Calculated properties

LDA gives trigonal ordered Ga0.5In0.5As0.375P0.125Sb0.5 [#156] (remark: doubtful: it includes the strain energy of another functional's geometry) a formation energy referenced to the P3m1 phases of GaInAsSb and GaInPSb of 0.078 meV per atom.
PBEsol predicts that a neutral Ga-on-Li antisite (next to 8 Ga and 6 Li) in Li3Ga2 [R-3m] (35-atom cell) has an average displacement of first-nearest-neighbor atoms away from the defect site of 0.015 Å and a largest atomic shift in the host crystal of 0.077 Å.
PBEsol predicts that AlInP2 [P-4m2] has a G_Hill of 38.14 GPa, an E_VRH of 98.24 GPa, a formation energy referenced to the F-43m phases of AlP and InP of 10.25 meV per atom, a ν (Hill average) of 0.288, a polycrystalline longitudinal sound velocity of 5.867 km/s and a polycrystalline transverse sound velocity of 3.202 km/s.
PBEsol gives the (010) facet of triclinic Al4Mg [#2] (9.4 Å thick film) a DOS within ~0.2 eV of EF of 0.475 states/eV per atom.